DFT results

Compound & System & Theory & Remark & Result \\
\hline
Ru (0001), bare & reaction Ru(tmm)(CO)3 → C7H5O3Ru* + H* (by C-H scission; Ru(tmm)(CO)3 = tricarbonyl(trimethylenemethane)ruthenium) at a full inhibitor layer of benzaldehyde (bound by benzaldehyde → C7H5O* + ½ H2; 2.5 per nm²), slab cell with a surface area of 1.57 nm² & r2SCAN+rVV10 & the inhibitors move aside, over an unknown barrier & partial charge of the reacting C atom at the transition state from Bader analysis -0.31 e; partial charge of the reacting H atom at the transition state from Bader analysis -0.03 e \\
alpha-cristobalite SiO2 (101) surface, single silanol coverage 4.9 /nm² & reaction O-SiMe2(NMe2)* + H → O-SiMe2(NMeCH2)* + H2 (hydrogen abstraction by a radical; following O-H* + SiMe2(NMe2)2 → O-SiMe2(NMe2)* + HNMe2; the grafted Si is bonded to one O of the surface), lateral cell area of 1.63 nm² & r2SCAN+rVV10 & - & QTAIM (Bader) charge of the reacting C atom at the transition state 0.33 e \\